compound, space group, case, method, result
Nb3 O6 Tl1, "R-3, #148", -, HSE06, calculated band gap E_g 0.8 eV
B1 Hf2 Sb1, "P63/mmc, #194", O interstitial, r2SCAN, binding energy of a single interstitial O atom 2.99 eV; volume occupied by a single inserted O atom 8.8 Å^3; Δμ_tot of the cell upon incorporation of a single O atom 0.00 μ_B